First-principles data

Calculations on MoLuN₃ [Ama2] with PBEsol yield a wavenumber of the lowest-lying optical phonon at the Brillouin zone centre (negative if imaginary) of 72.44 1/cm, a direction-averaged optical dielectric constant of 9.037, a lattice thermal conductivity (κxx + κyy + κzz)/3 at 300 K of 5.163 W/(m·K), an average κL at 300 K (isotopically pure) of 5.191 W/(m·K) and an isotropically averaged refractive index n(λ → ∞) of 3.006. With r2SCAN, we obtain for dhcp palladium [P6₃/mmc] (under uniaxial strain of +1.6% in the [11-20] direction) a wavenumber of the lowest-lying optical phonon at the Brillouin zone centre (negative if imaginary) of 43.60 1/cm. With PET-OMat-S (machine-learned potential), we obtain for Zr₂Sc₈CdMg [I4/mmm] (+0.8% biaxial strain parallel to (110)) a cell volume per atom of 23.9 Å^3/atom. Calculations on zirconium monosulfide (ZrS) [P4/nmm] (-0.8% biaxial strain parallel to (110)) with HSE06 yield a DOS near EF (about ±0.2 eV) of 0.539 states/eV per atom. With PET-OMAD-S (machine-learned potential), we obtain for CuAl2Se4 [I-42m] a cell volume per atom of 22.5 Å^3/atom. With PBEsol, we obtain for BeCu2SnTe4 [I-4] (-2.4% uniaxial strain along [100], other dimensions held) (remark: without LO-TO splitting) an ω_max(Γ) of 458 1/cm. Calculations on Ru₃NbSi₂ [P4/mmm] with TPSS yield a cell volume per atom of 13.5 Å^3/atom. Measurements on Al0.8Ga0.2Sb (alloy, F-43m) find a band gap of 1.49 eV (300 K, cast ingot, p-type 8.6e17 to 2.8e18 cm-3, optical). With TASK, we obtain for Al₄GaSb₅ [I-4m2] a calculated minimum direct band gap of 1.705 eV. Calculations on VHgBr4 [C2/m] with HSE06+D3(BJ) (remark: not the ground state) yield a formation energy from the elements of -1.17 eV/atom. Calculations on SnGe [P-6m2] (under uniaxial strain of -3% in the [0001] direction) with HSE06 yield a DOS near EF (about ±0.2 eV) of 0.024 states/eV per atom. With LDA, we obtain for BiMg₂N [R-3m] a DOS near EF (about ±0.2 eV) of 0.123 states/eV per atom. With GW (G₀W₀@r2SCAN), we obtain for SnBe₂SiAs₄ [I-4] (+1.6% biaxial strain parallel to (110)) a calculated electronic band gap of 1.27 eV. Calculations on BiAuLiCs [Ama2] with CAM-B3LYP yield a calculated minimum direct band gap of 2.951 eV. With GW (G₀W₀@HSE06), we obtain for KAuSi2 [P4/mmm] a calculated electronic band gap of 1.53 eV. Calculations on GaSb₃Se₄Te₂ [R3m] with HSE06 (remark: doubtful) yield a calculated minimum direct band gap of 0.662 eV. With DD-PBE0, we obtain for AuMgCsSe₂ [Cmme] (lattice parameters set to CsMgAuTe₂ values) a calculated electronic band gap of 3.45 eV. Calculations on Si₅C [P3m1] ((0001) biaxial strain, ε∥ = +1.6%, ε⊥ = 0) with r2SCAN+rVV10 yield a DOS near EF (about ±0.2 eV) of 0.048 states/eV per atom, an E(ε) − E(0) of 6.197 meV atom⁻¹ and an average in-plane stress (σxx + σyy)/2 (tensile > 0) of 3.704 GPa. Calculations on Ge₃Si₄ [R3m] with PET-OMat-S (machine-learned potential) yield a cell volume per atom of 21.7 Å^3/atom. With PET-MAD-S 1.6 (machine-learned potential), we obtain for TaLuN₂ [P6₃/mmc] a formation energy from the elements of -1.78 eV/atom. With PET-OMat-S (machine-learned potential), we obtain for Ti4Co2AlGa5 [I4mm] an incompressibility of 127 GPa. Calculations on WTaZr₈ [P-1] with r2SCAN yield a DOS near EF (about ±0.4 eV) of 1.290 states/eV per atom, a G_VRH of 33.92 GPa, a modulus of elasticity (Hill average) of 91.26 GPa, a maximum phonon frequency at Γ (simulation cell) of 186.3 1/cm, a ν (Hill average) of 0.345 and a longitudinal sound velocity vl (polycrystalline) of 4.157 km s⁻¹. Calculations on TiHfSe₂Te₂ [P2/m] with optB88-vdW yield a DOS near EF (about ±0.2 eV) of 0.282 states/eV per atom. Calculations on K₂Rb₃CsAs₂ [P3m1] (under an applied pressure of 2 GPa) with PBEsol yield a wavenumber of the lowest-lying optical phonon at the Brillouin zone centre (negative if imaginary) of 41.20 1/cm. With HSE06, we obtain for Ti3Pb [P63/mmc] a calculated electronic band gap of 0.00 eV.